Computed values

- water attack on cluster-modeled SiO2 (Si(OSiH3)F2-OSiH3) with Si-O bond rupture in aqueous solution, 1 further explicit water, in pure water, an alternative to the lowest path found, associative path: LC-ωPBE-D3(BJ)/SMD//B3LYP-D4 (remark: this method missed its lab check) Gibbs energy barrier at 25 °C (largest rise from the reactants or any minimum reached first) 74.0 kJ/mol
- w-aluminum nitride, Sc-Si pair (Sc(Al)–Si(Al)), energetically preferred configuration in each charge state: DD-r2SCAN (remark: not checked against measurements) relaxation volume (charge -1, Fermi level at the valence band top) 8.8 Å³, relaxation volume (charge -1, Fermi level at the conduction band bottom) 1.8 Å³, slope of the formation energy with tensile biaxial strain in the (001) plane (charge -1, Fermi level at the valence band top) -276 meV/%, slope of the formation energy with tensile strain under uniaxial stress along [100] (charge -1, Fermi level at the valence band top, minimum over orientations) -121 meV/%, slope of the formation energy with tensile strain under uniaxial stress along [100] (charge -1, Fermi level at the valence band top, maximum over orientations) -78 meV/%
- amorphous ternary oxide containing gallium and zinc in a mole ratio of 1 to 1, O atom (bonded to 2 Ga and 1 Zn; 2.69 Å from the defect) at an O vacancy holding two H (charge 0; as two H on metals; the missing O was bonded to 2 Ga and 1 Zn; nearest metals Ga at 1.8 Å, Ga at 2.1 Å, Zn at 2.1 Å, Ga at 3.5 Å and Zn at 3.7 Å): HSE06 on r2SCAN geometries (remark: such values missed their lab check; a learned potential made the glass) quadrupole coupling C_Q of ¹⁷O 4.54 MHz
- pristine Al(111) surface, reaction Ta(NMe2)5 → Ta(NMe2)4* + NMe2* (dissociative adsorption), surface cell area 1.10 nm²: rev-vdW-DF2//r2SCAN+rVV10 (remark: r2SCAN+rVV10 missed its lab check on barriers; a lower path may exist; a structure isn't fully relaxed; the saddle may be that of another motion) reverse barrier 0.22 eV
- SiH2Cl adsorbed on Si-terminated TaSi2(10-12) precovered with 9.2 Cl per nm², 1.53 nm² cell: rev-vdW-DF2 (remark: this method missed its lab check on clean surfaces; the surface itself rearranges; the layer rearranges into a higher form than its reference, and a lower one may exist; the layer has a lower arrangement that the search missed; may include a further rebuilding of the surface; the layer is metastable) formation energy (against SiH4(g), HCl(g) and H2(g)) -0.55 eV, change in adsorption energy from the clean surface (positive if weaker) 1.22 eV
- reaction 7/2 [Al(N(CH3)2)3]2(g) + ZrI4(g) → ZrAl3(s) + 4 Al(N(CH3)2)2I(g) + 13 CH3NCH2(g) + 13/2 H2(g): optB88-vdW//rev-vdW-DF2 (remark: this method missed its lab check, putting depositions too far uphill) electronic reaction energy 25.69 eV, reaction free energy with each gas at 1 bar (200 °C) 8.49 eV, reaction free energy with each gas at 1 bar (300 °C) 5.44 eV, reaction free energy with each gas at 1 bar (400 °C) 2.37 eV
- solid Fe(C13H12O) (C13H12O has SMILES [O-]C(CC[c-]1cccc1)=C1C=CC=C1), molecular solid, P21/c, 4 f.u. per primitive cell: rev-vdW-DF2 mean Fe-C bond length 2.034 Å, shortest intermolecular C-H contact 2.60 Å, shortest intermolecular O-H contact 2.43 Å, shortest intermolecular C-C contact 3.36 Å, shortest intermolecular Fe-C contact 4.26 Å
- GaN(10-10):OH,H (one OH per top Ga, one H per top N) with 6.1 OH nm⁻² → Cl, removal of one surface atom as GaCl3(g), surface unit cell of 0.99 nm²: rev-vdW-DF2//r2SCAN+rVV10 (remark: not checked against measurements; an upper bound) removal energy (at the easiest site found, with any ligands taken from the surface) 5.61 eV
- cubic ruthenium monosilicide in Pm-3m, Be replacing Ru (Be(Ru)), element-rich limits at μ_i = μ_i(pure element) or where a vacancy formation energy reaches zero, other compounds neglected: DFT-r2SCAN (remark: not checked against measurements) solution energy (Ru-rich, Be from bulk Be) 1.91 eV, solution energy (Si-rich, Be from bulk Be) 1.64 eV
- alpha-aluminum oxide, Ga-Mg pair (Ga(Al)–Mg(Al)), charge +2, spin 3/2, about C1 symmetry, nucleus: Al with 6 O at 1.83 to 2.00 Å, 2.0 Å from the atom with the most spin: DFT-HSE06 (remark: the isotropic part lacks core polarization) principal ²⁷Al hyperfine value (smallest in size) -13.2 MHz, principal ²⁷Al hyperfine value (middle in size) -13.2 MHz, principal ²⁷Al hyperfine value (largest in size) -13.3 MHz
- gas-phase dissociative ionization e⁻ + ScEt2(OH) → ScEt2 + OH⁺ + 2 e⁻: r2SCAN-D4//ωB97X-D3(BJ) (remark: not checked against measurements) thermochemical threshold energy at 0 K 18.60 eV
- hydrogen-passivated silicon (110) surface outside the reaction site, reaction SiHCl3(g) → SiCl3* + H* (dissociative adsorption) at two top atoms that face each other across a trough (bare Si and bare Si), surface cell area 1.25 nm²: HSE06-D3(BJ)//r2SCAN+rVV10 (remark: not checked against measurements) adsorption energy before reaction (negative if bound) -0.51 eV, reaction energy (from the separated reactants to the product) -2.54 eV
- aqueous cleavage of the Si-O bond of Si(OH)3-OB(OH)3⁻ (a cluster model of borosilicate glass) by HF with HCl, reactants plus 3 explicit H2O, preformed etchant complex conc. 1 M, associative mechanism: LC-ωPBE-D3(BJ)/SMD//B3LYP-D4 (remark: this method missed its lab check; the change with temperature is unreliable) log10 of the Eyring rate per bond in s⁻¹ (80 °C, 1 mol/L of preassociated etchant) 6.0
- free-standing rutile (P42/mnm) TiO2(110) slab with 6 cation layers, 2 Dy_Ti and 1 V_O in a bare 2×1 cell of 38 Å², dopants in the first subsurface cation layer: LDA on r2SCAN+rVV10 geometries (remark: the same calculation in r2SCAN+rVV10 missed its lab check) segregation energy from the film's middle (negative if favorable) -0.219 eV per Dy
- bare Ta(110) surface, C atom (bonded to H, N and C, and to Ta of the surface; C-N 1.45 Å, C-C 1.50 Å, C-surface Ta 2.35 Å) of intact adsorbed pyridine, 0.81 nm⁻² coverage: RPBE ΔSCF on r2SCAN+rVV10 geometries (remark: its lab check passed, but had no case like this) core-level C 1s binding energy (from the Fermi level, calibrated to one measured line) 284.69 eV
- Si40O40N18C10H14 model of amorphous SiOCN with 11 at.% hydrogen, reaction Si-O + HCl → Si-Cl + H-O of one molecule with one Si-O bond, a single typical 1.62 Å bond between the attacked Si (bound to 3 O, 1 N) and the leaving O (bound to 2 Si, bond angle 120°): transition-state theory on r2SCAN+rVV10 (remark: not checked against measurements; the glass is a bond-switching model; may be several orders of magnitude too high; rough, as the saddle's unstable mode wasn't resolved; the attacked bond doesn't fully break; a higher saddle may lie on the way; no tunnelling or back reaction) log10 of the rate constant in s⁻¹ (once the molecule is beside the bond, 25 °C) -22.6, log10 of the rate per bond in s⁻¹ (in equilibrium with the gas at 1 bar, 25 °C) -26.9
- GaAs(110) surface carrying 0.7 adsorbed oxygen atoms per nm², with no adsorbates beforehand, surface unit cell of 1.35 nm²: HSE06//r2SCAN+rVV10 (remark: a rebuilt layer, which a real surface needn't reach; r2SCAN+rVV10 missed its lab check on level shifts) shift of the vacuum level from the unmodified surface (against the potential deep in the slab) -0.03 eV
- TS for O penetration into the Al/Ni-terminated NiAl(110) surface, most weakly held atom of an adsorbed O layer, 5.7 atoms per nm² (4 per cell), remainder left on the surface, between the shallow (≤ 2.15 Å) and deeper (2.15–4.3 Å) minima, both lowest-energy sites: rev-vdW-DF2 largest displacement of a host atom (in the cell, from all its O atoms together) 0.57 Å, strain energy of the host lattice (in the cell, from all its O atoms together) 1.97 eV
- beta-gallium(III) oxide, N-vacancy pair (N(O)–Va(Ga)), 4 O around the Ga site (mean 1.84 Å) and 3 Ga around the O site (mean 1.87 Å), M = 1 μ_B for charge -1, 0 μ_B for charge -2, charge -1 in its metastable form: HISS (remark: one charge is never the lowest (negative U)) mass-weighted displacement ΔQ between the charge states (-1/-2) 3.74 amu^½ Å, largest displacement of an atom between the charge states (-1/-2) 0.28 Å
- baddeleyite (zirconium dioxide), vanadium replacing Zr, charge +2, spin 1/2, about C1 symmetry, nucleus: O with 1 V at 1.85 Å and 3 Zr at 2.32 to 2.89 Å, 2.42 Å from the atom with the most spin: r2SCAN on HSE06 geometries (remark: a lower, rearranged state exists) quadrupole coupling eQVzz/h of ¹⁷O 2.14 MHz, net spin on the atom (in its Voronoi cell) 0.127 electrons
- clean h-La2O3(0001) surface, Si atom (bonded to 3 C and Cl) of intact adsorbed SiMe3Cl, 0.83 nm⁻² coverage: PBEsol ΔSCF on r2SCAN+rVV10 geometries (remark: its lab check passed, but had no case like this; at best metastable, as a reacted form is lower; a little less sure, as it converged slowly) core-level Si 2p3/2 binding energy (from the vacuum level of the adsorbate-free surface, calibrated to one measured line) 106.33 eV
- single Bi adatom on bare CoSi2(111), ending in a Si-Co-Si trilayer: RPBE (remark: the same calculation in r2SCAN+rVV10 missed its lab check on metal adatoms) adsorption energy from the free atom (negative if bound) -3.127 eV
- hafnon (hafnium silicate), La-La pair (La(Hf)–La(Hf)), charge 0, spin 1, about C1 symmetry, nucleus: O with 1 Si at 1.65 Å and 1 Hf at 2.09 Å, with the most spin: r2SCAN on HSE06 geometries (remark: the defect's images may have set the spin's place; in a test radical the isotropic part was over 25% off the all-electron value) isotropic ¹⁷O hyperfine coupling a -38.7 MHz, axial ¹⁷O hyperfine coupling b (A∥ = a + 2b) -40.9 MHz
- hydrogenated a-SiC containing 42 atom % H (Si40C44H60 supercell), reaction Si-CH3 + H2S → Si-SH + CH4 of one molecule with one Si-CH3 bond, silicon–carbon bond of 1.86 Å taken as representative, attacked silicon with 4 C neighbours, leaving carbon bonded to 3 H and 1 Si at 107°, 113° and 114° to the bond, in the product: r2SCAN+rVV10 (remark: the glass is a bond-switching model) distance from the attacked Si to the molecule's S 2.13 Å
- amorphous In-Ga-Zn oxide (In:Ga:Zn = 2:3:1), O atom (bonded to 2 In and 1 Ga; 2.83 Å from the defect) at an O vacancy holding one H (charge +1; as H on metal; the missing O was bonded to 1 In, 2 Ga and 1 Zn; nearest metals Ga at 2.0 Å, Zn at 2.1 Å, In at 2.3 Å, Ga at 2.4 Å and Ga at 3.4 Å): DFT-r2SCAN (remark: not checked against measurements; a learned potential made the glass; includes a lasting rearrangement of the glass; without the cell's charged background, about 0.2 eV higher per unit of positive charge; with the core hole its sign may differ) initial-state O 1s binding-energy shift (relative to its element's mean in the defect-free film) -0.27 eV, initial-state O 1s binding-energy shift (relative to the same atom without the defect) 0.18 eV
- α-quartz silica in P3_221, Al-Zr pair (Al(Si)–Zr(Si)), net spin moment: 1 μB for charge 0, 0 μB for charge -1: DFT-HSE06 (remark: the pair isn't bound at some charges; such barriers missed their lab check, and real ones can be far lower) Marcus capture barrier (hole capture at charge -1) 0.02 eV
- reaction Al(C2H5)3* → Al(C2H5)2* + C2H5* on Al-terminated γ-TiAl(110) precovered with 8.8 CH3 per nm², 1.37 nm² surface supercell: harmonic transition-state theory on rev-vdW-DF2 (remark: this method missed its lab check on clean surfaces' barriers; the layer has a lower arrangement that the search missed; the surface itself rearranges; the search may have missed a lower arrangement of the layer; may include a further rebuilding of the surface; the layer is metastable; may be too fast, as any rise to the separated fragments isn't counted) log10 of the reaction probability per collision from the gas (300 °C, if the layer doesn't block it) -13.8
- gaseous In(OAc)3, name: tris(acetato)indium: binary-encounter-Bethe (BEB) theory on G0W0 levels//ωB97X-D3(BJ) (remark: this method missed its lab check) peak total electron-impact ionization cross section 27.1 Å²
- a-InGaZnO4 surface at a coverage of 6.9 OH/nm², band of the W-F stretch of F bonded to W (mixed with the W-O stretch of OH bonded to Ga and W; skeletal bend at W bonded to five F and two O; the 3rd highest in wavenumber of 3 such; one mode per cell) at the reacting site before the step O-WF5* + H2O → O-WF4(OH)* + HF (earlier: WF6 binds at O-H and loses F as HF), 1.2 nm² supercell: DFT-PBEsol (remark: one small patch, and a learned potential made the glass) mean length of the stretching bonds 1.919 Å
- the aqueous cleavage of the Si-O bond of Si(OSiH3)(OH)2-OSiH3 (a cluster model of SiO2) by OH⁻, 1 further explicit water, etchant at 1 mol/L, associative path: PBE0-D3(BJ)/SMD//B3LYP-D4 (remark: this method missed its lab check; with so few waters the separated reactants lie too high, so the etchant seems too reactive) Gibbs energy of the reactant complex relative to the separated reactants (25 °C) -33.6 kJ/mol, Gibbs energy of the first transition state relative to the separated reactants (Si-O forms and H transfer, 25 °C) 23.8 kJ/mol, Gibbs energy of the intermediate relative to the separated reactants (adduct, 25 °C) -21.7 kJ/mol, Gibbs energy of the second transition state relative to the separated reactants (Si-O breaks, 25 °C) 2.3 kJ/mol, Gibbs energy of the product complex relative to the separated reactants (25 °C) -36.9 kJ/mol
- Ge(001)–GeO2 interface model 2, Ge atom (bonded to 1 F at 1.73 Å, 2 O at 1.75 Å and 1 Ge at 2.43 Å; bonded to the added F; 0.9 Å into the amorphous GeO2 from the interface) at a Ge dangling bond (backed by two O and one Ge) with added F (charge 0; 1.7 Å into the amorphous GeO2 from the interface) in a stack: r2SCAN ΔSCF on HSE06 geometries (remark: atoms' shifts narrowly missed their lab check; one small model of the interface; includes this model's interface dipole) core-level Ge 2p binding-energy shift (relative to the mean line inside the Ge without the defect) 1.25 eV
- Co in P63/mmc, randomly placed interstitial B atoms, 12.0 per 100 lattice sites, begun with parallel moments, atoms at rest, averaged over directions, two spin channels in parallel: LDA + Kubo-Greenwood on PBEsol geometries (remark: not checked against measurements; spin mixing could raise it; functionals differ widely on it; from only two cells; many defects may have changed form on relaxing; a cell changed shape, which a film might not allow) residual resistivity 44.4 μΩ cm, residual resistivity per defect concentration 3.7 μΩ cm per % of sites